Simulation summary

Zr₃Te in Pm3̄m, on the lattice of Ti3Te; DFT (LDA); DOS near E_F (about ±0.2 eV) 0.981 states/eV per atom
Rh₃PtAl₄ in Pmmm, at 3 GPa; r2SCAN+D3(BJ)+SOC; DOS near E_F (about ±0.2 eV) 0.251 states/eV per atom
L12 Pt₃Mg; DFT-HSE06; DOS near E_F (about ±0.2 eV) 0.684 states/eV per atom; Fermi velocity averaged over the Fermi surface 5.395 10⁵ m/s
Ba2Au in Cmce; DFT-r2SCAN; DOS near E_F (about ±0.2 eV) 0.893 states/eV per atom
ordered CdSe₀.₆Te₀.₄ in C2/m; DFT (LDA); DOS near E_F (about ±0.2 eV) 0.267 states/eV per atom
SrMgScPt₂ in I4̄m2, on the lattice of SrMgTiPt2; r2SCAN+rVV10; DOS near E_F (about ±0.2 eV) 0.435 states/eV per atom
Ti₂Sn in P6₃/mmc; r2SCAN-L; DOS near E_F (about ±0.2 eV) 0.564 states/eV per atom
ditungsten boride in I4/mcm, +4.5% uniaxial strain along [100], other dimensions held; WC; DOS near E_F (about ±0.2 eV) 0.604 states/eV per atom